Calculations on RbAuPb3 [#107] with r2SCAN+rVV10 yield a density of 9.46 g/cm³, an energy above competing phases of 2 meV/atom, a cohesive energy of 3.01 eV/atom and a states at Fermi level of 0.47 per eV per atom.
Calculations on NiRhP [#129] with r²SCAN yield a density of 9.00 g/cm³, an energy above competing phases of -23 meV/atom, a cohesive energy of 5.19 eV/atom and a states at Fermi level of 0.12 per eV per atom.
As measured, CaMoO4 (tetragonal, I41/a) has a density of 4.35 g/cm³ (298 K). With r²SCAN, we obtain for scheelite-type CaMoO4 (no spin) a density of 4.27 g/cm³ and a cohesive energy of 5.93 eV/atom.
With r2SCAN+rVV10, we obtain for Cd2ZnTe2Se [#36] a density of 5.74 g/cm³, an energy above competing phases of 30 meV/atom and a cohesive energy of 2.60 eV/atom.